First-principles data

r2SCAN run on non-crystalline InGaZnO4 formed by cooling at 270 kelvin per picosecond, O atom (bonded to 2 In and 1 Zn; 3.32 Å from the defect) at interstitial H (charge +1; as a hydroxyl; nearest metals Zn at 2.3 Å, In at 2.5 Å, Zn at 2.8 Å, In at 2.9 Å and Zn at 3.1 Å) (remark: such values missed their lab check; a learned potential made the glass) finished: ¹⁷O quadrupolar coupling constant C_Q = 5.05 MHz, asymmetry η_Q of the quadrupole coupling tensor = 0.05